* BaBi2S4 (space group R-3m), cell parameters taken from SrBi2S4: r2SCAN+rVV10 (remark: without LO-TO splitting) maximum zone-center phonon frequency (no LO-TO splitting) 279 cm⁻¹
* SiGe7 (space group P-4m2), -3% uniaxial strain along [110]: LDA (remark: without LO-TO splitting) maximum zone-center phonon frequency (no LO-TO splitting) 394 cm⁻¹
* CaMgSi2N4 (space group I-4): r2SCAN+D4 (remark: without LO-TO splitting) maximum zone-center phonon frequency (no LO-TO splitting) 911 cm⁻¹
* TiMoRu6 (space group P4/mmm): PET-OMAD-S (machine-learned potential) (remark: without LO-TO splitting) maximum zone-center phonon frequency (no LO-TO splitting) 232 cm⁻¹